Crystal; Space group; System; Method; Result
indium monosulfide; Pnnm; S vacancy; r²SCAN with HSE06 band edges; spectral width of the emission at room temperature (e⁻ capture, initial q = +1) 0.49 eV
MgSeO4; Cmcm; interstitial H; r²SCAN with HSE06 band edges; luminescence band width at room temperature for capture of a hole by the defect with charge 0 0.93 eV